{"formula": "Hf2Zr3C5", "sg": "C2/m", "case": "(100) surface, 14.2 Å film", "xc": "HSE", "remark": "doubtful: it includes the strain energy of another functional's geometry", "surface energy γ [J/m²]": 4.08}